Calculated properties

crystal	symmetry	system	functional	substitution energy [eV]
tetragonal HfPd2Ag	No. 123	zirconium on the hafnium site, site fraction 1/8	DFT-PBEsol	0.13